Calculated properties

1. BiO5Sr3 (space group P1): r2SCAN meta-GGA formation energy -2.4 eV/atom
2. RaRhCuH6 (space group R3m): r2SCAN meta-GGA density 6.26 g/cm³, energy above competing phases 55 meV/atom, cohesive energy 3.06 eV/atom
3. BInS3 (space group P2_1/c): r2SCAN+rVV10 formation energy -0.6 eV/atom
4. NiSiY (space group P-6m2): DFT (PBEsol) net magnetic moment 0.0 μB/atom
5. As3Ba3Hg2Mn3 (space group P4/nmm): r2SCAN meta-GGA net magnetic moment 0.0 μB/atom
6. CuMgO2 (space group Pmma): r2SCAN+U net magnetic moment 0.0 μB/atom
7. CuFeGaO5Rh (space group P3m1): r2SCAN+U+rVV10 density 6.22 g/cm³, energy above competing phases 77 meV/atom
8. F8RuZr (space group P4/mmm): r2SCAN+rVV10 volume 12 Å³/atom
9. N5Ta4 (space group I4/m): r2SCAN meta-GGA shear modulus 183 GPa, Young's modulus 460 GPa
10. Cs2HgSnTe4 (space group I-42m): G0W0 from r2SCAN (with r2SCAN's spin-orbit coupling added) calculated least direct gap by G0W0 with spin-orbit coupling 2.08 eV, calculated excess of the least direct gap over the band gap by G0W0 with spin-orbit coupling 0.59 eV
11. Bi2IrTe6V (space group P3): r2SCAN+rVV10 (remark: the magnetic order is undecided) net magnetic moment 0.1 μB/atom
12. InLa2Mg (space group F-43m): r2SCAN meta-GGA density 5.54 g/cm³, energy above competing phases 21 meV/atom, cohesive energy 3.40 eV/atom, states at Fermi level 1.02 per eV per atom
13. Al3PS6 (space group P31m): r2SCAN+rVV10 calculated band gap 3.1 eV
14. CuF7Ni (space group Imma): HSE06 hybrid DFT calculated least direct gap 1.86 eV
15. FeZrO4 (space group I41/a): r2SCAN+U formation energy -2.5 eV/atom
16. Al12F48O12 (space group P-1): r2SCAN+rVV10 volume 12 Å³/atom
17. (010) O4ReRu surface (space group Pnc2): r2SCAN meta-GGA work function 5.8 eV
18. cesium diuranate (space group C2/m): r2SCAN+U bulk modulus 54 GPa
19. IrO5Y2 (space group P2_12_12_1): r2SCAN meta-GGA density 7.47 g/cm³, energy above competing phases 121 meV/atom, cohesive energy 6.37 eV/atom
20. AgN2Nb (space group R-3m): r2SCAN meta-GGA net magnetic moment 0.0 μB/atom
21. Cu4SnO4 (space group P2/c): r2SCAN+rVV10 formation energy -0.9 eV/atom
22. Ga3O6Y (space group P2_1/c): r2SCAN meta-GGA volume 11 Å³/atom
23. Ca2C3 (space group C2/m): r2SCAN meta-GGA net magnetic moment 0.0 μB/atom
24. CaCdVO3Te (space group P21): r2SCAN meta-GGA volume 20 Å³/atom